Calculated properties

alpha-GeSe, substitutional Ta on the Ge site | r2SCAN+rVV10 | Bader charge on Ta for defect charge state q = +3 1.81 e | Bader charge on Ta for defect charge state q = +1 1.48 e | Bader charge on Ta for defect charge state q = 0 1.32 e | Bader charge on Ta for defect charge state q = -1 1.32 e | Bader charge on Ta for defect charge state q = -2 1.26 e
ordered Ge0.25Si0.75 (space group P-4m2), substitutional Ta on the Ge site, ordered alloy | DFT (r2SCAN) (remark: may be far off, from a poor partition) | Bader charge on Ta for defect charge state q = +1 0.92 e | Bader charge on Ta for defect charge state q = 0 0.95 e | Bader charge on Ta for defect charge state q = -1 0.89 e
4H-SiC (space group P63mc), Ta on C's site, on the 2a site with 4 Si neighbours at a mean 1.89 Å | DFT (r2SCAN) (remark: this charge state isn't settled) | Bader charge on Ta for defect charge state q = +3 1.16 e
monoclinic Ga2O3, interstitial Ta atom | DFT (r2SCAN) | Bader charge on Ta for defect charge state q = +5 3.09 e | Bader charge on Ta for defect charge state q = +3 2.54 e